First-principles data

* SnCSi$_{10}$ [C222, no. 21]: optB88-vdW (remark: doubtful: it includes the strain energy of another functional's geometry) mixing energy relative to CSi$_{5}$ and SnSi$_{5}$ in the I$\bar{4}$m2 structure -23.00 meV/atom